{"formula": "cobalt manganese sulfide CoMnS4", "sg": "P2_1/c, No. 14", "xc": "r²SCAN", "site-averaged Co spin moment (incl. induced contributions) [μB]": 2.39, "site-averaged Mn spin moment (incl. induced contributions) [μB]": 4.55}
{"formula": "Li4IrO5", "sg": "P-1", "xc": "r²SCAN", "site-averaged Ir spin moment (incl. induced contributions) [μB]": 2.83}